Calculated properties

According to PET-OMat-S (machine-learned potential), CoPdGe2 in P21 has an incompressibility of 104 GPa.